First-principles data

Within HSE06 on r2SCAN geometries, interstitial O at the threading mixed (a+c) dislocation in GaN (space group P63mc) (Burgers vector 1/3⟨11-23⟩, line along [0001], glide plane (1-100), lowest core structure found, one defect per 10.4 Å of line) (remark: the same calculation in r2SCAN missed its lab check in Si; the core shifts or is rebuilt, so it depends on the defects' spacing; may not be converged with the cell's size) is found to have a binding energy to the dislocation (positive = attractive) for a mid-gap Fermi level, charge state +1 at the core and 0 in the bulk of 4.31 eV and a binding energy to the dislocation in charge state -2 (positive = attractive) of 5.01 eV. Within RPBE on rescaled r2SCAN geometries, a free-standing 0.96 nm diameter [110] nanowire of Al3Zr (space group I4/mmm) (D023 structure, 24 atoms per repeat, as Al18Zr6) (remark: not checked against measurements) is found to have an E − E_bulk per atom at 0 K of 0.684 eV atom⁻¹ and an energy relative to bulk, normalised to the nominal surface area (T = 0 K) of 1.50 J/m2. CH3CCC* dissociation to CH2CCC* + H* on the CoSi2(110) surface exposing both Co and Si was studied in rev-vdW-DF2 (remark: not checked against measurements), where its energy change of the surface reaction, each species adsorbed on its own equals 0.34 eV. the reaction AlHI2* → AlHI* + I* on Al/Cu-terminated η2-CuAl(001) (axes b < c < a) was studied in rev-vdW-DF2 (remark: this method puts whole depositions too far uphill), where its energy change of the surface reaction, each species adsorbed on its own equals -0.15 eV. a ferroelectric Pca2_1 Hf0.5Zr0.5O2(001) film sandwiched between Mo(110) electrodes under short-circuit conditions (8 cation planes thick, ordered alloy, bcc Mo strained to fit the film, abrupt single-domain model, polarization counted from cubic fluorite, with W in place of the metal of the electrode's first plane at its top interface, polarized away from the top interface, at the interface that the polarization points toward) was studied in r2SCAN+rVV10 (remark: not checked against measurements), where its areal number density of film O to electrode Mo contacts equals 11.4 per nm², its shortest contact distance between film O and electrode Mo atoms equals 2.12 angstrom, its average contact length d_avg from oxygen in the film to molybdenum in the electrode equals 2.18 angstrom, its areal number density of film Hf to electrode Mo contacts equals 13.9 per nm², its shortest contact distance between film Hf and electrode Mo atoms equals 2.80 angstrom and its average contact length d_avg from hafnium in the film to molybdenum in the electrode equals 3.26 angstrom. An oxygen monovacancy next to a silicon-for-yttrium substitution in cubic yttria (charge +3, C1 symmetry, atom: the defect's Si, with 4 O as neighbours) was studied in DFT (r2SCAN), where its Einstein wavenumber ν̃_E in the stiffest direction with the remaining atoms held fixed equals 614 cm^-1, its Einstein wavenumber along the intermediate principal axis (all other atoms fixed) equals 603 cm^-1 and its single-atom vibrational frequency in the softest direction with all other atoms frozen equals 554 cm^-1. Within r2SCAN+rVV10, a surface Mo atom (bonded to 10 Mo, and to N of the adsorbate; 0.4 Å above the adsorbate-free surface's top heavy atom; one of 2 alike) beside intact adsorbed Mo(NtBu)2(NMe2)2 on bare Mo(110) (coverage 0.65 per nm²) (remark: at best metastable, as a reacted form is lower) is found to have a Mo-Mo bond length (min) of 2.73 angstrom, a longest Mo–Mo bond length of 3.32 angstrom and a distance from surface Mo to the bonded N atom of the adsorbate of 1.97 angstrom. The band of the umbrella of CH3 bonded to In (2 modes per cell) at the reacting site after the step O-H* + InMe3 → O-InMe2* + CH4 on hydroxylated monoclinic HfO2(-111), with 2.3 terminal OH and 2.3 bridging OH per nm² (1.3 nm² cell) was studied in r2SCAN+rVV10 (remark: such values missed their lab check in r2SCAN+rVV10; noisy force constants; the product may have lower forms), where its intensity-weighted band center in the harmonic approximation equals 1183 cm^-1 and its harmonic wavenumber with deuterium substituted for hydrogen equals 913 cm^-1.